Calculated properties

Formula & System & Functional & Remark & ¹⁷O NMR quadrupolar coupling parameter C_Q [MHz] & Electric field gradient asymmetry parameter \\
\hline
InGaZnO4 with an amorphous structure & O atom (bonded to 2 Ga and 1 Zn; 2.84 Å from the defect) at an O vacancy (charge +2; the missing O was bonded to 1 In, 1 Ga and 1 Zn; nearest metals In at 1.7 Å, Zn at 2.1 Å, Zn at 3.0 Å, Ga at 3.1 Å and Ga at 3.4 Å) & r²SCAN & such values missed their lab check; a learned potential made the glass; includes a lasting rearrangement of the glass; the sign means little, as η is near 1 & -4.27 & 0.99 \\